[PBE] hexagonal La2O3 in P-3m1, (0001) surface, 6.0 Å film (remark: doubtful: it includes the strain energy of another functional's geometry): surface energy = 0.6 J/m2